- CH₃OH* → CH₃O* + H* on acac-precovered Ru(101̄5) (1.8 acac/nm²), 1.69 nm² cell, acac: acetylacetonate: harmonic transition-state theory on optB88-vdW//rev-vdW-DF2 (remark: the same calculation in rev-vdW-DF2 missed its lab check on clean surfaces' barriers; the barrier may be too high, as the path starts above the reactants' lowest state) log10 of the forward rate constant in s⁻¹ (200 °C) 2.9, log10 of the forward rate constant in s⁻¹ (300 °C) 4.7, log10 of the forward rate constant in s⁻¹ (400 °C) 6.0, log10 of the backward rate constant in s⁻¹ (300 °C, per site at unit coverages) -1.4
- pristine monoclinic HfO₂(001), surface Hf atom (bonded to 5 O, and to F and Xe of the adsorbate; 1.0 Å below the adsorbate-free surface's top heavy atom) beside reacted XeF2 (split into Xe (on Hf) and 2 × F (on Hf)), coverage 0.95 per nm²: HSE06 ΔSCF on r2SCAN+rVV10 geometries (remark: its lab check passed, but had no case like this; the surface is metastable, as it has a lower form; other products may be lower; less sure for a transition metal in a compound) core-level Hf 4f7/2 binding-energy shift (relative to the substrate's own line) 0.27 eV
- Al(C₂H₅)₃ on C₂H₅-covered, Al-terminated Al₃Ti(110) (C₂H₅ coverage 5.0 nm⁻²), 1.4 nm² cell: r2SCAN+rVV10//rev-vdW-DF2 (remark: the same calculation in rev-vdW-DF2 missed its lab check on clean surfaces; it may split as it lands) adsorption energy (negative if bound) -0.59 eV
- Si2N2O, recoiling O atom, sinoite structure, axes c < b < a, bonded to 2 Si, 200-atom cell at 0 K, kicked along [-0.15 1 0.99], 64° from pointing at a bonded neighbour, on a line that passes 0.7 Å from the O atom 3.3 Å ahead, one trajectory after a recoil of 15.7 eV: HSE06 on r2SCAN geometries (remark: not checked against measurements) energy stored in the relaxed damage 8.49 eV
- amorphous Ga-Zn oxide (Ga:Zn = 1:5), O atom (bonded to 4 Zn at 1.87 to 2.05 Å), defect-free, quenched sample 7: r2SCAN with semicore states (remark: such values missed their lab check; a learned potential made the glass) quadrupole coupling C_Q of ¹⁷O 2.66 MHz
- alpha-Al2O3 (R-3c), Ge on Al's site next to Y on Al's site, in its lowest form at each charge: r²SCAN (remark: not checked against measurements) relaxation volume (charge +1, Fermi level at the valence band top) 14.2 Å³, relaxation volume (charge +1, Fermi level at the conduction band bottom) 22.2 Å³, slope of the formation energy with tensile biaxial strain in the (001) plane (charge +1, Fermi level at the valence band top) -397 meV/%, slope of the formation energy with tensile strain under uniaxial stress along [100] (charge +1, Fermi level at the valence band top) -140 meV/%
- glassy In₂O₃, In atom (bonded to 6 O at 2.10 to 2.44 Å), defect-free, quenched sample 5: LAK on r2SCAN geometries (remark: such values missed their lab check, which had only other elements; a learned potential made the glass) quadrupole coupling C_Q of ¹¹⁵In 151 MHz
- gaseous ScCp2Br, name: bromobis(cyclopentadienyl)scandium: ωB97M-V without VV10//ωB97X-D3(BJ) dipole moment 3.92 D